Calculated properties

1. gaseous HfCl3(NEt2)⁻, doublet, anion of: trichloro(diethylamido)hafnium: ωB97X-D3(BJ) integrated Hirshfeld spin density on the diethylamido ligand 0.10